isolated slab with 3 metal-atom layers built from bulk ferroelectric Pca21 HfO2 in the (001) orientation, polar axis along c, clean surfaces
functional: PBEsol on r²SCAN+rVV10 geometries
remark: not checked against measurements
energy of the crystal that it was cut from relative to the bulk monoclinic (P21/c) phase: 60.0 meV per cation

a free-standing (001) film of 4 cation layers cut from polar orthorhombic (Pca21) ZrO2, polar axis c, in-plane lattice relaxed, with areas as cut, bare, faces named by its polarization as cut
functional: r²SCAN on r²SCAN+rVV10 geometries
remark: not checked against measurements
energy of the crystal that it was cut from relative to the bulk monoclinic (P21/c) phase: 50.0 meV per cation

isolated slab with 2 metal-atom layers built from bulk non-polar Pbcn Hf0.5Zr0.5O2 in the (111) orientation, indices defined for lattice constants 4.9, 5.7, 5.2 Å, hafnium and zirconium occupying alternate planes, nothing adsorbed
functional: r²SCAN on r²SCAN+rVV10 geometries
remark: not checked against measurements
energy of the crystal that it was cut from relative to the bulk monoclinic (P21/c) phase: 107.4 meV per cation